DFT results

When Ba2IrZn3Sn4 (P-4m2) is calculated with r2SCAN, the width of the energy range where the principal components of Re ε differ in sign is 0.00 eV and the average interband ε₂ between 800 and 2500 nm is 33. We ran r2SCAN on Hf2Cu5Zn5 (Pmmm) and found that its width of the energy range where the principal components of Re ε differ in sign is 0.00 eV and its average interband ε₂ between 800 and 2500 nm is 50. When LaY2Mg3Ir2Pt (Amm2) is calculated with r2SCAN, the width of the energy range where the principal components of Re ε differ in sign is 0.00 eV and the average interband ε₂ between 800 and 2500 nm is 42. When Ca3Cu2In4 (C2/m) is calculated with r2SCAN, the width of the energy range where the principal components of Re ε differ in sign is 0.00 eV and the average interband ε₂ between 800 and 2500 nm is 29. We ran r2SCAN on V₃C₂P (No. 194) and found that its width of the energy range where the principal components of Re ε differ in sign is 0.00 eV and its average interband ε₂ between 800 and 2500 nm is 34. We ran r2SCAN on CaAgIn₆ (No. 123) and found that its width of the energy range where the principal components of Re ε differ in sign is 0.00 eV and its average interband ε₂ between 800 and 2500 nm is 47. When Mg₄RhAu₂ (No. 166) is calculated with r2SCAN, the width of the energy range where the principal components of Re ε differ in sign is 0.00 eV and the average interband ε₂ between 800 and 2500 nm is 32. When Ba₂Rh₂GeSi (No. 99) is calculated with r2SCAN+rVV10, the width of the energy range where the principal components of Re ε differ in sign is 0.01 eV and the average interband ε₂ between 800 and 2500 nm is 22. When SrIr₄Ga₆ (No. 187) is calculated with r2SCAN, the width of the energy range where the principal components of Re ε differ in sign is 0.00 eV and the average interband ε₂ between 800 and 2500 nm is 52. When PtB (platinum monoboride) (No. 2) is calculated with r2SCAN, the width of the energy range where the principal components of Re ε differ in sign is 0.21 eV and the average interband ε₂ between 800 and 2500 nm is 3.6. When NaMg₄Pd₅ (No. 123) is calculated with r2SCAN, the width of the energy range where the principal components of Re ε differ in sign is 0.00 eV and the average interband ε₂ between 800 and 2500 nm is 33. We ran r2SCAN on MgRhCu (Imma) and found that its width of the energy range where the principal components of Re ε differ in sign is 0.00 eV and its average interband ε₂ between 800 and 2500 nm is 38. When ScTa₂C₂ (No. 15) is calculated with r2SCAN, the width of the energy range where the principal components of Re ε differ in sign is 0.00 eV and the average interband ε₂ between 800 and 2500 nm is 35. When La₂In₅Ge (No. 55) is calculated with r2SCAN, the width of the energy range where the principal components of Re ε differ in sign is 0.00 eV and the average interband ε₂ between 800 and 2500 nm is 48. We ran r2SCAN on La₈Ag₂Au (No. 12) and found that its width of the energy range where the principal components of Re ε differ in sign is 0.00 eV and its average interband ε₂ between 800 and 2500 nm is 53. When Mo₃Ni (No. 65) is calculated with r2SCAN, the width of the energy range where the principal components of Re ε differ in sign is 0.00 eV and the average interband ε₂ between 800 and 2500 nm is 47. When Y₈SnAs₃Te₄ (No. 166) is calculated with r2SCAN+rVV10, the width of the energy range where the principal components of Re ε differ in sign is 0.00 eV and the average interband ε₂ between 800 and 2500 nm is 3.2. When Y₃Pt₄In₇ (No. 12) is calculated with r2SCAN, the width of the energy range where the principal components of Re ε differ in sign is 0.00 eV and the average interband ε₂ between 800 and 2500 nm is 49. When YNi₂Cu (No. 166) is calculated with r2SCAN, the width of the energy range where the principal components of Re ε differ in sign is 0.00 eV and the average interband ε₂ between 800 and 2500 nm is 35. When AgO (silver(II) oxide) (No. 131) is calculated with r2SCAN, the width of the energy range where the principal components of Re ε differ in sign is 0.01 eV and the average interband ε₂ between 800 and 2500 nm is 14. We ran r2SCAN on Zr₂FeZn₃ (No. 166) and found that its width of the energy range where the principal components of Re ε differ in sign is 0.00 eV and its average interband ε₂ between 800 and 2500 nm is 37. When La₂MgCu₄Ga₃ (No. 115) is calculated with r2SCAN, the width of the energy range where the principal components of Re ε differ in sign is 0.00 eV and the average interband ε₂ between 800 and 2500 nm is 44. When La₃Pd₂ZnIn₃ (No. 189) is calculated with r2SCAN, the width of the energy range where the principal components of Re ε differ in sign is 0.00 eV and the average interband ε₂ between 800 and 2500 nm is 40. We ran r2SCAN on LaMg₂In (No. 123) and found that its width of the energy range where the principal components of Re ε differ in sign is 0.00 eV and its average interband ε₂ between 800 and 2500 nm is 30.